First-principles data

Within TASK, N on O's site with added F near the interface of amorphous SiO₂ on amorphous InGaZnO₄ (model 2) (at a depth of 3.5 Å in amorphous InGaZnO₄ from interface 1) (remark: one site in one model; includes a wider rearrangement of the stack; an unsure charge correction; the same calculation in HSE06 missed its lab check) is found to have a transition level above valence band of amorphous InGaZnO4 (+3/+1) of 1.41 eV and a transition level above valence band of amorphous InGaZnO4 (+3/-2) of 1.32 eV.
Within optB88-vdW//r2SCAN+rVV10, the reaction HfI4 → HfI3* + I* at a full inhibitor layer of ethanol (bound by EtOH → C2H5O* + ½ H2; 4.7 per nm²) on clean Cu(111) surface (lateral cell area: 1.48 nm²) (remark: not checked against measurements; a product has no bond to the surface, and might desorb; includes a rearrangement of the surface; the inhibitors move aside, over an unknown barrier) is found to have a reaction energy (from the separated reactants to the adsorbed products) of -2.48 eV.
the gas-phase dissociative electron attachment e⁻ + MoBr2 → MoBr + Br⁻ was studied in r2SCAN-D4//ωB97X-D3(BJ) (remark: not checked against measurements), where its thermochemical threshold energy at 0 K equals 0.04 eV.
hafnium lead carbide MAX phase was studied in r2SCAN + Boltzmann transport (remark: this method missed its lab check), where its phonon-limited resistivity at 673 K (along a) equals 29.6 μΩ cm, its phonon-limited resistivity at 673 K (along c) equals 121 μΩ cm and its phonon-limited resistivity at 673 K (averaged over directions) equals 39.6 μΩ cm.
the dissociation of adsorbed BO into adsorbed B and O on Ru(0001) was studied in RPBE//rev-vdW-DF2, where its activation barrier from the adsorbed reactant equals 2.03 eV.
Within r2SCAN+rVV10, one Ga atom on a free-standing octahedral (1T) ZrS₂ monolayer missing one S atom from its upper face (adatom arriving from the upper side, at its relaxed position, 47-atom periodic layer) (remark: the spin state depends on the k-mesh) is found to have a highest filled level relative to the vacuum (on the atom's side) of -5.18 eV and a lowest empty level relative to the vacuum (on the atom's side) of -5.09 eV.
Within r2SCAN+rVV10, a shorted capacitor of wurtzite AlN (0001) between Pt(110) electrodes (8 cation planes thick, fcc Pt strained to fit the film, abrupt single-domain model) (remark: the same calculation in HSE06 missed its lab check; an electrode reconstructed) is found to have an electron barrier (interface that the polarization points away from) of 3.56 eV, an electron barrier (interface that the polarization points toward) of 3.41 eV, a hole barrier (interface that the polarization points away from) of 1.36 eV and a hole barrier (interface that the polarization points toward) of 1.51 eV.
Within HSE06 hybrid DFT, S on O's site in bixbyite In2O3 in Ia-3 (charge +3, spin 1/2, about C1 symmetry, nucleus: In with 5 O at 2.07 to 2.25 Å and 1 S at 2.63 Å, 2.63 Å from the atom with the most spin) (remark: this charge is never the stable one; the isotropic part lacks core polarization) is found to have an isotropic ¹¹⁵In hyperfine coupling a of -93.9 MHz and an axial ¹¹⁵In hyperfine coupling b (A∥ = a + 2b) of 2.92 MHz.